DFT results

a fit to the RPA's screening (on r2SCAN's bands) run on KClO₃ in I-42m finished: screening parameter μ = 1.38 Å⁻¹
a fit to the RPA's screening (on r2SCAN's bands) run on ordered GaAs₀.₇₅P₀.₂₅ in I-42m finished: screening parameter μ = 1.21 Å⁻¹
a fit to the RPA's screening (on r2SCAN's bands) run on Ba2TiO4 in I4/mmm finished: screening parameter μ = 1.40 Å⁻¹
a fit to the RPA's screening (on r2SCAN's bands) run on AlPO₄ in Cmmm finished: screening parameter μ = 1.57 Å⁻¹
a fit to the RPA's screening (on r2SCAN's bands) run on Li3HTeO5 in P-1 finished: screening parameter μ = 1.40 Å⁻¹
a fit to the RPA's screening (on r2SCAN's bands) run on ordered Zr₀.₅Ti₀.₅S₃ in Pm finished: screening parameter μ = 1.33 Å⁻¹
a fit to the RPA's screening (on r2SCAN's bands) run on MgGeO₃ in R3c finished: screening parameter μ = 1.48 Å⁻¹
a fit to the RPA's screening (on r2SCAN's bands) run on Ca₅ZnO₆ in C2/m finished: screening parameter μ = 1.43 Å⁻¹
a fit to the RPA's screening (on r2SCAN's bands) run on KBa₄Bi₃O in I4/mcm finished: screening parameter μ = 1.12 Å⁻¹
a fit to the RPA's screening (on r2SCAN's bands) run on KNa2Sb in Fm-3m finished: screening parameter μ = 1.05 Å⁻¹
a fit to the RPA's screening (on r2SCAN's bands) run on Tl₂HgGeTe₄ in I-42m finished: screening parameter μ = 1.17 Å⁻¹